Ba5Bi2O9Cl2 (space group P63/mmc, no. 194) / DFT (r2SCAN) / magnetic moment 0.00 μB/atom
calcium tellurate (space group Pbcn, no. 60) / DFT (r2SCAN) / magnetic moment 0.00 μB/atom
YbNiBi2 (space group P4/nmm, no. 129) / DFT (PBEsol) / magnetic moment 0.00 μB/atom
K2Ba3Hf2O5ClF5 (space group P4/nmm) / DFT (r2SCAN) / magnetic moment 0.00 μB/atom